Computed values

SevenNet-0+D3(BJ) (machine-learned potential) run on NiBaF6 [R-3m, #166], under uniaxial strain of +1% in the [1-100] direction finished: cell volume per atom = 13.9 A^3/atom
PBEsol run on ordered Ge0.75Si0.25 [R3m, #160] finished: cell volume per atom = 22.0 A^3/atom
LDA run on In2TaTi3 [P4/mmm, #123] (remark: doubtful: it includes the strain energy of another functional's geometry) finished: formation energy per atom = -0.19 eV per atom
r2SCAN run on HfSrP2O8 [P-3, #147] finished: hole effective mass (harmonic mean over directions) = 2.165 m₀
r2SCAN run on Mg2LaZn2 [I4/mmm], -3% biaxial strain in the (110) plane finished: unit-cell edge length a = 4.361 angstrom, c = 11.66 angstrom, density ρ = 4.773 g/cm³, nearest-neighbor distance averaged over all atoms = 2.732 angstrom, minimum distance from Mg to its nearest neighbors = 2.758 angstrom, longest center-to-vertex distance in the Mg coordination polyhedron = 3.167 angstrom
r2SCAN run on SrO2 [Cmcm, #63], under uniaxial strain of +1.5% in the [001] direction finished: total energy per atom referenced to zero strain = 1.797 meV per atom, uniaxial tensile stress (negative in compression) = 2.164 GPa
HSE06 run on Y2C electride, (0001) in-plane biaxial strain of +0.8% finished: calculated bandgap energy = 0.00 eV; vs measured: unstrained Y2C (R-3m): band gap = 0 eV (metallic, no gap)
HSE06+BSE run on MgRa2F6 [I4/mmm, #139], lattice fixed to that of Ba2MgF6 finished: refractive index n at 589 nm with electron-hole interaction = 1.641
HSE06 run on CdPb6STe6 [R3m, #160] finished: calculated bandgap energy = 0.96 eV
r²SCAN+rVV10 run on BeZn3Te4 [P3m1] (remark: doubtful: it includes the strain energy of another functional's geometry) finished: formation energy per atom = -0.49 eV per atom
PBEsol run on HgMg2O3 [R-3m, #166] finished: effective mass of electrons = 0.38 m₀
PBEsol on HSE06 bands + spin-orbit coupling run on ordered CdS0.5Se0.5 [P-4m2, #115] (remark: doubtful) finished: directionally averaged electron mobility at 300 K = 545.7 cm² V⁻¹ s⁻¹, μe in the basal plane at 300 K = 548.7 cm² V⁻¹ s⁻¹, μe,∥c (300 K) = 539.9 cm² V⁻¹ s⁻¹, μn (∥ strain plane, avg., 300 K) = 544.3 cm² V⁻¹ s⁻¹, 300 K electron mobility, perpendicular to the plane of strain = 548.7 cm² V⁻¹ s⁻¹, hole mobility μh at 300 K (averaged over directions) = 40.87 cm² V⁻¹ s⁻¹
PBEsol on HSE06 bands + spin-orbit coupling run on 1T-HfS2 [P-3m1, #164], at a pressure of 1.5 GPa finished: directionally averaged electron mobility at 300 K = 33.83 cm² V⁻¹ s⁻¹, μe in the basal plane at 300 K = 43.30 cm² V⁻¹ s⁻¹, hole mobility μh at 300 K (averaged over directions) = 33.53 cm² V⁻¹ s⁻¹, mobility of holes parallel to the basal plane at T = 300 K = 13.82 cm² V⁻¹ s⁻¹, hole mobility μh along [001] at 300 K = 72.96 cm² V⁻¹ s⁻¹
PBEsol run on AlIn2PTe3 [Cm, #8] (remark: doubtful: the gap is so narrow that the bands may be crossed or inverted) finished: calculated bandgap energy = 0.06 eV
LDA run on IBr3 [P-1] finished: cell volume per atom = 30.9 A^3/atom
r²SCAN+D3(BJ) run on SnHf2SSe5 [P3m1, #156], under uniaxial strain of +0.8% in the [11-20] direction finished: total energy per atom referenced to zero strain = 0.596 meV per atom, uniaxial tensile stress (negative in compression) = 0.935 GPa